monoclinic C2I4O2Pt2 [C2/c, no. 15], external pressure of 4 GPa | r2SCAN+D3(BJ) | volume 23.5 Å³/atom
orthorhombic TiIrO4 (titanium iridium oxide) [Cmmm, no. 65] | DFT-PBEsol | volume 10.5 Å³/atom